Calculated properties

| Crystal | Space group | Theory | Result |
|---|---|---|---|
| thortveitite-type magnesium pyrophosphate | - | SevenNet-0+D3(BJ) (machine-learned potential) | shear modulus (Hill average) 63.10 GPa; Young's modulus (Hill average) 160.6 GPa; Poisson's ratio (Hill average) 0.272; longitudinal speed of sound in a polycrystal 8.021 km/s; transverse speed of sound in a polycrystal 4.486 km/s; elastic Debye temperature 674.4 K |
| Co$_{4}$Fe | P$\bar{6}$m2 | EAM (force field) | shear modulus (Hill average) 56.59 GPa; Young's modulus (Hill average) 153.2 GPa; elastic constant C11 241.1 GPa; elastic constant C12 160.1 GPa; elastic constant C13 108.7 GPa; elastic constant C33 340.1 GPa |
| AlRu$_{5}$Ti$_{4}$ | P4/mmm | PET-MAD-S 1.6 (machine-learned potential) | shear modulus (Hill average) 100.2 GPa; Young's modulus (Hill average) 252.1 GPa; elastic constant C11 387.3 GPa; elastic constant C12 73.06 GPa; elastic constant C13 63.09 GPa; elastic constant C33 389.8 GPa |
| Mg$_{2}$Ba$_{2}$AsPO | Cmcm | SevenNet-l3i5 (machine-learned potential) | shear modulus (Hill average) 25.70 GPa; Young's modulus (Hill average) 63.75 GPa; highest zone-centre vibration of the computed cell 281.5 cm⁻¹; energy of mixing from Ba2Mg2As2O and Ba2Mg2P2O in the I4/mmm structure -1.904 meV/atom; Poisson's ratio (Hill average) 0.240; longitudinal speed of sound in a polycrystal 4.143 km/s |
| VMnTlCl$_{6}$ | P312 | SevenNet-0 (machine-learned potential) | shear modulus (Hill average) 7.46 GPa; Young's modulus (Hill average) 20.25 GPa; elastic constant C11 38.06 GPa; elastic constant C12 19.21 GPa; elastic constant C13 18.18 GPa; elastic constant C33 28.63 GPa |
| Ga$_{3}$IrMg$_{3}$Ge$_{2}$ | P$\bar{6}$2m | MACE-MPA-0 (machine-learned potential) | shear modulus (Hill average) 23.03 GPa; Young's modulus (Hill average) 62.18 GPa; elastic constant C11 91.98 GPa; elastic constant C12 52.61 GPa; elastic constant C13 59.41 GPa; elastic constant C33 94.98 GPa |
| Au$_{6}$Ba$_{2}$Ge$_{3}$ | P$\bar{6}$2m | PET-OMAD-S (machine-learned potential) | shear modulus (Hill average) 9.81 GPa; Young's modulus (Hill average) 28.22 GPa; elastic constant C11 122.8 GPa; elastic constant C12 67.49 GPa; elastic constant C13 51.93 GPa; elastic constant C33 108.1 GPa |
| PtCsF$_{6}$ | R$\bar{3}$m | PET-MAD-S 1.6 (machine-learned potential) | shear modulus (Hill average) 5.93 GPa; Young's modulus (Hill average) 16.02 GPa; elastic constant C11 35.08 GPa; elastic constant C12 12.77 GPa; elastic constant C13 6.19 GPa; elastic constant C33 41.09 GPa |
| InAlCdO$_{4}$ | Imma | DFT-HSE06 | shear modulus (Hill average) 65.29 GPa; Young's modulus (Hill average) 172.9 GPa; energy of mixing from CdIn2O4 and CdAl2O4 in the Fd-3m structure 36.74 meV/atom; Poisson's ratio (Hill average) 0.324; longitudinal speed of sound in a polycrystal 6.332 km/s; transverse speed of sound in a polycrystal 3.229 km/s |
| SnAlScZnN$_{4}$ | Pm | PET-OMat-S (machine-learned potential) | shear modulus (Hill average) 63.71 GPa; Young's modulus (Hill average) 166.1 GPa; highest zone-centre vibration of the computed cell 668.5 cm⁻¹; energy of mixing from ZnSc2SnN4 and ZnAl2SnN4 in the Pm structure 17.21 meV/atom; Poisson's ratio (Hill average) 0.304; longitudinal speed of sound in a polycrystal 6.786 km/s |
| HgMg$_{2}$Se$_{3}$ | Cc | DFT-PBEsol | shear modulus (Hill average) 14.55 GPa; Young's modulus (Hill average) 39.66 GPa; Poisson's ratio (Hill average) 0.363; longitudinal speed of sound in a polycrystal 3.683 km/s; transverse speed of sound in a polycrystal 1.708 km/s |
| Al$_{3}$Pd$_{7}$ | C2/m | MACE-MPA-0 (machine-learned potential) | shear modulus (Hill average) 57.14 GPa; Young's modulus (Hill average) 152.4 GPa; Poisson's ratio (Hill average) 0.333; longitudinal speed of sound in a polycrystal 4.979 km/s; transverse speed of sound in a polycrystal 2.489 km/s; elastic Debye temperature 338.1 K |
| InCs$_{2}$Cl$_{5}$ | I4mm | DFT-r2SCAN | shear modulus (Hill average) 4.85 GPa; Young's modulus (Hill average) 12.71 GPa; elastic constant C11 15.89 GPa; elastic constant C12 7.38 GPa; elastic constant C13 9.52 GPa; elastic constant C33 16.42 GPa |
| SnGe$_{3}$S$_{2}$Se$_{2}$ | R3m | PET-OMat-S (machine-learned potential) | shear modulus (Hill average) 19.36 GPa; Young's modulus (Hill average) 48.85 GPa; elastic constant C11 77.26 GPa; elastic constant C12 21.75 GPa; elastic constant C13 26.08 GPa; elastic constant C33 32.38 GPa |
| AuAg$_{5}$La$_{2}$Ca | Amm2 | PET-OMat-S (machine-learned potential) | shear modulus (Hill average) 13.39 GPa; Young's modulus (Hill average) 36.76 GPa; highest zone-centre vibration of the computed cell 161.2 cm⁻¹; energy of mixing from CaLa2Ag6 and CaLa2Au6 in the P6/mmm structure -12.86 meV/atom; Poisson's ratio (Hill average) 0.373; longitudinal speed of sound in a polycrystal 2.903 km/s |
| GaAlRh$_{12}$Zr$_{2}$ | I4/mmm | PET-OMAD-S (machine-learned potential) | shear modulus (Hill average) 99.08 GPa; Young's modulus (Hill average) 258.7 GPa; highest zone-centre vibration of the computed cell 288.6 cm⁻¹; energy of mixing from ZrRh6Ga and ZrRh6Al in the P4/mmm structure -0.167 meV/atom; Poisson's ratio (Hill average) 0.305; longitudinal speed of sound in a polycrystal 5.656 km/s |
| AgPtMn$_{2}$ | F222 | SevenNet-l3i5 (machine-learned potential) | shear modulus (Hill average) 39.11 GPa; Young's modulus (Hill average) 107.0 GPa; Poisson's ratio (Hill average) 0.367; longitudinal speed of sound in a polycrystal 4.072 km/s; transverse speed of sound in a polycrystal 1.866 km/s; elastic Debye temperature 252.4 K |
| Ga$_{3}$In$_{2}$P$_{3}$S$_{3}$ | Pmm2 | PET-MAD-S 1.6 (machine-learned potential) | shear modulus (Hill average) 26.73 GPa; Young's modulus (Hill average) 67.70 GPa; Poisson's ratio (Hill average) 0.267; longitudinal speed of sound in a polycrystal 4.525 km/s; transverse speed of sound in a polycrystal 2.553 km/s; elastic Debye temperature 296.8 K |
| Pd$_{4}$Nb$_{4}$SiGe$_{3}$ | Pm | PET-OMat-S (machine-learned potential) | shear modulus (Hill average) 71.12 GPa; Young's modulus (Hill average) 188.4 GPa; highest zone-centre vibration of the computed cell 354.5 cm⁻¹; energy of mixing from NbPdSi and NbPdGe in the Pnma structure -0.044 meV/atom; Poisson's ratio (Hill average) 0.324; longitudinal speed of sound in a polycrystal 5.498 km/s |
| MoTi$_{3}$C$_{4}$ | I4/mmm | PET-OMat-S (machine-learned potential) | shear modulus (Hill average) 186.6 GPa; Young's modulus (Hill average) 457.0 GPa; elastic constant C11 581.9 GPa; elastic constant C12 124.2 GPa; elastic constant C13 128.5 GPa; elastic constant C33 562.1 GPa |
| Al$_{4}$CoRh$_{5}$ | P4/mmm | PET-OMat-S (machine-learned potential) | shear modulus (Hill average) 94.66 GPa; Young's modulus (Hill average) 244.4 GPa; elastic constant C11 296.7 GPa; elastic constant C12 133.1 GPa; elastic constant C13 154.3 GPa; elastic constant C33 278.8 GPa |
| La$_{4}$As$_{3}$N | Pm$\bar{3}$m | DFT-PBEsol | shear modulus (Hill average) 45.75 GPa; Young's modulus (Hill average) 114.7 GPa; highest zone-centre vibration of the computed cell 183.0 cm⁻¹; Poisson's ratio (Hill average) 0.254; longitudinal speed of sound in a polycrystal 4.698 km/s; transverse speed of sound in a polycrystal 2.700 km/s |
| In$_{2}$Cu$_{6}$Au | C2/m | PET-OMat-S (machine-learned potential) | shear modulus (Hill average) 26.14 GPa; Young's modulus (Hill average) 72.78 GPa; highest zone-centre vibration of the computed cell 191.8 cm⁻¹; Poisson's ratio (Hill average) 0.392; longitudinal speed of sound in a polycrystal 3.810 km/s; transverse speed of sound in a polycrystal 1.606 km/s |
| HfNbCS | P-6m2 | PET-OMat-S (machine-learned potential) | shear modulus (Hill average) 116.5 GPa; Young's modulus (Hill average) 288.4 GPa; elastic constant C11 321.5 GPa; elastic constant C12 102.7 GPa; elastic constant C13 119.2 GPa; elastic constant C33 324.5 GPa |
| La8PtAu2 | C2/m | PET-MAD-S 1.6 (machine-learned potential) | shear modulus (Hill average) 6.62 GPa; Young's modulus (Hill average) 18.64 GPa; Poisson's ratio (Hill average) 0.408; longitudinal speed of sound in a polycrystal 2.240 km/s; transverse speed of sound in a polycrystal 0.884 km/s; elastic Debye temperature 95.68 K |
| Cu$_{5}$Au$_{6}$ | Immm | MACE-MPA-0 (machine-learned potential) | shear modulus (Hill average) 27.10 GPa; Young's modulus (Hill average) 75.52 GPa; Poisson's ratio (Hill average) 0.393; longitudinal speed of sound in a polycrystal 3.292 km/s; transverse speed of sound in a polycrystal 1.380 km/s; elastic Debye temperature 184.8 K |
| Ni$_{2}$Hf$_{3}$Si$_{3}$Ge | Cm | PET-OMat-S (machine-learned potential) | shear modulus (Hill average) 79.21 GPa; Young's modulus (Hill average) 203.9 GPa; highest zone-centre vibration of the computed cell 459.2 cm⁻¹; energy of mixing from Hf3Ni2Si4 and Hf3Ni2Ge4 in the C2/m structure -1.160 meV/atom; Poisson's ratio (Hill average) 0.287; longitudinal speed of sound in a polycrystal 5.221 km/s |
| AlNb$_{2}$Ta | P4/mmm | PET-MAD-S 1.6 (machine-learned potential) | shear modulus (Hill average) 54.56 GPa; Young's modulus (Hill average) 145.9 GPa; elastic constant C11 185.7 GPa; elastic constant C12 132.8 GPa; elastic constant C13 120.3 GPa; elastic constant C33 229.0 GPa |
| Pt$_{4}$W | I4/m | EAM (force field) | shear modulus (Hill average) 37.46 GPa; Young's modulus (Hill average) 106.4 GPa; elastic constant C11 265.3 GPa; elastic constant C12 198.9 GPa; elastic constant C13 206.8 GPa; elastic constant C33 245.6 GPa |
| TiCu$_{2}$MgS$_{4}$ | I$\bar{4}$ | PET-OMat-S+D3(BJ) (machine-learned potential) | shear modulus (Hill average) 17.17 GPa; Young's modulus (Hill average) 48.11 GPa; elastic constant C11 96.18 GPa; elastic constant C12 71.62 GPa; elastic constant C13 74.36 GPa; elastic constant C33 96.50 GPa |
| Hg2ZnTe3 | Cc | Stillinger-Weber (force field) | shear modulus (Hill average) 16.07 GPa; Young's modulus (Hill average) 43.14 GPa; Poisson's ratio (Hill average) 0.342; longitudinal speed of sound in a polycrystal 3.011 km/s; transverse speed of sound in a polycrystal 1.475 km/s; elastic Debye temperature 155.6 K |
| Zr$_{6}$C$_{3}$O$_{2}$ | C2/m | MACE-MPA-0 (machine-learned potential) | shear modulus (Hill average) 99.93 GPa; Young's modulus (Hill average) 253.2 GPa; Poisson's ratio (Hill average) 0.267; longitudinal speed of sound in a polycrystal 6.860 km/s; transverse speed of sound in a polycrystal 3.870 km/s; elastic Debye temperature 532.8 K |